First-principles data

Calculations on AlIn₂Sc [I4̄m2, no. 119] with PBEsol yield a formation enthalpy of -0.31 eV atom⁻¹.

With PBEsol, we obtain for Pd5In [R32] (on the lattice of Ag5In) a ρλ figure of merit for c-axis transport of 21.18 10⁻¹⁶ Ω m².

Calculations on CsPN2 [Fd-3m] with HSE06+BSE yield a n(589 nm) with excitonic effects of 2.242.

With r2SCAN+rVV10+SOC, we obtain for CdPb₃Te₄ [Pmmm, no. 47] a mean atomic volume of 32.4 Å^3/atom.

With HSE06, we obtain for Ca2O2Br3 [C2/m] a calculated bandgap of 0.00 eV.

Calculations on In₆P₂As₃Sb [P4̄m2, no. 115] with AK13 (remark: doubtful) yield a one-third of the trace of the high-frequency dielectric tensor of 10.86 and a static refractive index n(0) averaged over directions of 3.295.

With CHGNet 0.3.0 (machine-learned potential), we obtain for CdZn3Se4 [P-4m2] (+1.5% biaxial strain in the (110) plane) an elastic strain energy of 1.318 meV atom⁻¹ and an average in-plane stress (tensile positive) of 0.486 GPa.

Calculations on In₅P₂AsN₂ [R3m, no. 160] with MACE-MPA-0 (machine-learned potential) yield a lowest q = 0 optical phonon frequency ν_opt (minus sign if imaginary) of 34.81 cm-1.

With r2SCAN, we obtain for lutetium niobate [P2/c, no. 13] a mean atomic volume of 11.8 Å^3/atom.

With PBEsol, we obtain for Ta4C3Si [Pmm2] a calculated bandgap of 0.00 eV.

With HSE06, we obtain for Zn₃CuCa₂ [R3̄m, no. 166] (remark: without LO-TO splitting) a top zone-centre optical mode of 201 cm-1.

With PBEsol+DMFT, we obtain for SnTiO [P3m1, no. 156] a largest paramagnetic-state d-shell local moment at long times of 0.151 μ_B, a largest instantaneous d-electron local moment of 1.413 μ_B and a quasiparticle mass enhancement factor m*/mb of 1.239.

With r2SCAN, we obtain for BeMgPH [P3m1, no. 156] (remark: without LO-TO splitting) a top zone-centre optical mode of 1531 cm-1.

Calculations on Au₂Ni₄MnMgN₂ [I4/mmm, no. 139] ((100) in-plane biaxial strain of -2%) with PBEsol (remark: not the ground state; without LO-TO splitting) yield a top zone-centre optical mode of 686 cm-1.

Calculations on InCuNiNb [F4̄3m, no. 216] (lattice parameters set to HfNiCuIn values) with SCAN+rVV10 yield a density of states within about 0.2 eV of the Fermi energy of 0.507 states/eV per atom, a mean Fermi velocity ⟨vF⟩ of 4.023 10⁵ m/s and a largest single-site spin moment (m_max) of 0.000 μ_B.

With PBEsol, we obtain for CdZn₃Mg₂Se₄Te₂ [Cm, no. 8] a mean atomic volume of 26.5 Å^3/atom.

With HSE06, we obtain for ZnIn2SnP4 [I-42m] a calculated bandgap of 1.48 eV.

Calculations on Cs2MgH4 [I4/mmm] (-0.8% uniaxial strain along [100]) with SevenNet-l3i5+D3(BJ) (machine-learned potential) (remark: without LO-TO splitting) yield a top zone-centre optical mode of 1039 cm-1.

Calculations on Heusler InFeCo₂ with r2SCAN yield a density of states within about 0.2 eV of the Fermi energy of 0.677 states/eV per atom, a mean Fermi velocity ⟨vF⟩ of 3.595 10⁵ m/s, a DOS spin polarization near EF of -50.44 % and a largest single-site spin moment (m_max) of 3.066 μ_B.

With HSE06, we obtain for NiCoHfSi₃ [R3m, no. 160] ((0001) biaxial strain, ε∥ = +1%, ε⊥ = 0) a calculated bandgap of 0.00 eV.

Calculations on HgZnSe₂ [P3m1, no. 156] with SevenNet-l3i5 (machine-learned potential) yield an isotropic shear modulus μ (Hill approximation) of 15.24 GPa, an aggregate Young's modulus Y (VRH) of 41.31 GPa, a c11 of 65.72 GPa, a c12 of 38.35 GPa, a c13 of 33.31 GPa and a c33 of 89.09 GPa.

Calculations on SrYGa [I4/mmm] with BEEF-vdW yield a formation enthalpy of -0.35 eV atom⁻¹.

With r2SCAN, we obtain for tetragonal zirconium dioxide a lattice thermal conductivity at 300 K, averaged over x, y and z of 5.316 W/(m·K), a κL perpendicular to c at 300 K of 5.865 W/(m·K), a lattice thermal conductivity κL along c at 300 K of 4.217 W/(m·K) and a mean κ_lat of the monoisotopic crystal at T = 300 K of 5.333 W/(m·K). Experimentally, it has a thermal conductivity of 2.3 W/(m K) (TZP ceramic) and a thermal conductivity of 2.5 W/(m K) (tetragonal, ceramic, 293 K, Y2O3-stabilised (Y-TZP)).

With r2SCAN+rVV10, we obtain for B1 lead(II) selenide ((110) in-plane biaxial strain of +0.5%) a ρ of 8.159 g/cm³, an average distance from each atom to its closest neighbor of 3.072 Å, a min. Pb–1NN distance of 3.072 Å, a longest Pb bond length in the first coordination shell of 3.085 Å and a strain component in the direction normal to (110) of -0.370 %. Experiment gives unstrained PbSe (clausthalite, cubic, Fm-3m) a density of 8.1 g/cm³ (single crystal).

Calculations on GaIn4As5 [Imm2] with PBEsol yield a highest Gamma-point phonon wavenumber of the calculated cell of 242.3 cm-1.

With HSE06, we obtain for ScNdSi [I4/mmm, no. 139] a calculated bandgap of 0.00 eV.

With r2SCAN, we obtain for RbClF₂ [C2/m, no. 12] a mean atomic volume of 24.1 Å^3/atom.

Calculations on AgCd₃Ba₂ [R3̄m, no. 166] with HSE06 yield a density of states within about 0.2 eV of the Fermi energy of 0.746 states/eV per atom.

With PBEsol, we obtain for A15 V₃As (remark: without LO-TO splitting) a top zone-centre optical mode of 302 cm-1.

Calculations on TiSiC₂ [P4̄m2, no. 115] (-2% strain applied along the [001] axis) with PBEsol yield a lowest q = 0 optical phonon frequency ν_opt (minus sign if imaginary) of 145.3 cm-1.

Calculations on AlB2-type manganese diboride [P6/mmm, no. 191] (+1.5% strain applied along the [11̄00] axis) with HSE06 yield a calculated bandgap of 0.00 eV. Experiment gives unstrained MnB2 (P6/mmm) a band gap of 0 eV (a metal, no gap).

With LDA, we obtain for CdSr₂O₃ [P3̄m1, no. 164] a calculated bandgap of 2.05 eV.